{"formula": "(001) orthorhombic LaRhIn2 surface", "sg": "Cmcm, No. 63", "case": "7.9 Å thick layer", "xc": "PBEsol", "DOS near EF (about ±0.2 eV) [states/eV per atom]": 0.726}
{"formula": "MgSc3In2", "case": "(10-10) film, about 9 Å thick ({211} on the underlying cubic axes), with Pb for the outermost In", "xc": "r²SCAN", "DOS near EF (about ±0.2 eV) [states/eV per atom]": 0.948}
{"formula": "HfZrBiSb", "case": "(11-20) film, about 10 Å thick", "xc": "r²SCAN", "DOS near EF (about ±0.2 eV) [states/eV per atom]": 0.607}
{"formula": "Hf6CuTe2", "sg": "P-62m", "case": "(10-10) surface, 13.0 Å film", "xc": "PBEsol", "DOS near EF (about ±0.2 eV) [states/eV per atom]": 1.040}
{"formula": "(10-10) rhombohedral TiMoC2 surface", "sg": "R-3m, No. 166", "case": "5.3 Å thick layer", "xc": "LDA", "DOS near EF (about ±0.2 eV) [states/eV per atom]": 0.582}
{"formula": "(100) monoclinic CoSi surface", "sg": "P2_1/c, No. 14", "case": "7.6 Å thick layer", "xc": "r²SCAN", "DOS near EF (about ±0.2 eV) [states/eV per atom]": 0.456}
{"formula": "(100) tetragonal Ti8Si surface", "sg": "I4/mmm, No. 139", "case": "12.9 Å thick layer", "xc": "PBEsol", "DOS near EF (about ±0.2 eV) [states/eV per atom]": 1.279}
{"formula": "CaMg6Y2", "sg": "P6/mmm", "case": "(11-20) surface, 13.5 Å film", "xc": "r²SCAN+rVV10", "DOS near EF (about ±0.2 eV) [states/eV per atom]": 1.023}
{"formula": "tetragonal Ti4VIr3", "sg": "I4/mmm, No. 139", "xc": "r²SCAN+SOC", "DOS near EF (about ±0.2 eV) [states/eV per atom]": 0.436}
{"formula": "(100) tetragonal BaCu2P2 surface", "sg": "I4/mmm, No. 139", "case": "7.9 Å thick layer", "xc": "vdW-DF2", "remark": "doubtful", "DOS near EF (about ±0.2 eV) [states/eV per atom]": 0.509}
{"formula": "monoclinic Ta2W3S8Se2", "sg": "Cm, No. 8", "case": "2D sheet, 2-layer slab", "xc": "r²SCAN", "DOS near EF (about ±0.2 eV) [states/eV per atom]": 0.241}
{"formula": "(11-20) hexagonal CoNi surface", "sg": "P-6m2, No. 187", "case": "3.7 Å thick layer", "xc": "PBEsol", "DOS near EF (about ±0.2 eV) [states/eV per atom]": 1.641, "spin polarization P close to the Fermi level [%]": -82.20, "largest local magnetic moment (spin contribution) [μ_B]": 1.974}
{"formula": "Mg3La", "case": "slab model of the (0001) surface, thickness ≈ 8 Å", "xc": "HSE06", "remark": "doubtful", "DOS near EF (about ±0.2 eV) [states/eV per atom]": 0.606}
{"formula": "(110) tetragonal W5As4 surface", "sg": "I4/m, No. 87", "case": "20.3 Å thick layer", "xc": "rVV10", "DOS near EF (about ±0.2 eV) [states/eV per atom]": 0.477}
{"formula": "(001) monoclinic Ta2WMo6 surface", "sg": "C2/m, No. 12", "case": "9.8 Å thick layer", "xc": "r²SCAN", "DOS near EF (about ±0.2 eV) [states/eV per atom]": 0.750}
{"formula": "(110) tetragonal NbV4W5 surface", "sg": "P4/mmm, No. 123", "case": "8.7 Å thick layer", "xc": "r²SCAN+SOC", "DOS near EF (about ±0.2 eV) [states/eV per atom]": 0.863}